Calculated properties

transition-state theory on optB88-vdW//r2SCAN+rVV10 predicts that the reaction N-H* + HfCl4 → N-HfCl3* + HCl on θ-TaN(0001), with a full layer of NH in the places of the next N (0.89 nm² cell, gas at 10 Pa) (remark: not checked against measurements; its electronic state is in doubt) has an E_a for desorption of the gaseous product (Arrhenius, 250 °C) of 0.38 eV and a log10(k_des/s⁻¹) of the gaseous product at 250 °C of 10.7.

PBEsol ΔSCF on r2SCAN geometries predicts that Cl at the C position neighboring interstitial O in 4H-silicon carbide [P6_3mc] (4H polytype, charge +1, on the C site with 4 Si at 1.89 Å, atom: O with 2 Si at 1.64 Å, part of the defect) (remark: such values missed their lab check) has an O 1s BE shift referenced to the oxygen-on-carbon defect with charge +2 of -3.04 eV.

PBE0-D3(BJ)/SMD//B3LYP-D4 with 12 explicit outer waters predicts that the aqueous equilibrium [MnCl3(H2O)2]⁻ ⇌ [MnCl3(OH)]²⁻ + H2O + H⁺ (remark: the same calculation in ωB97M-V/SMD missed its lab check; the method's mean absolute error on like measurements is 2.2 log units) has an acid dissociation constant (pKa) at 25 °C of 8.0.

LAK on r2SCAN geometries gives an O atom (bonded to 2 In and 1 Ga at 1.83 to 2.15 Å) in amorphous oxide with a metal composition of In:Ga:Zn = 2:2:1 (defect-free, quenched sample 4) (remark: such values missed their lab check; a learned potential made the glass) a ¹⁷O quadrupolar coupling constant C_Q of -4.35 MHz.

r2SCAN+rVV10 predicts that initially bare α-quartz SiO2(0001), closed by siloxane bridges, after adsorbing 3.5 HCl per nm² (1.44 nm² cell) (remark: a rebuilt layer, which a real surface needn't reach) has a ΔE_vac vs. the unmodified surface (referenced to the potential deep in the slab) of -0.49 eV.

LAK gives Li2AuIn [F-43m] (r2SCAN structure) a ρ₀λ figure of merit in the constant-mean-free-path approximation of 9.79 ×10⁻¹⁶ Ω m².

optB88-vdW//rev-vdW-DF2 predicts that WOCl3_ads on tungsten (110) (remark: the same calculation in rev-vdW-DF2 missed its lab check on binding energies) has a harmonic ΔG_ads at 200 °C, 10 Pa of -3.46 eV, a harmonic ΔG_ads at 300 °C, 10 Pa of -3.15 eV and a harmonic ΔG_ads at 400 °C, 10 Pa of -2.85 eV.

hybrid DFT (HSE06) predicts that interstitial Zn in β-Si3N4 [P63/m] (charge +2) (remark: rough, as an atom is too loosely held to be harmonic) has a spring constant along the Zn–N axis for each of the 3 nearest N atoms of 1.1 eV/Å².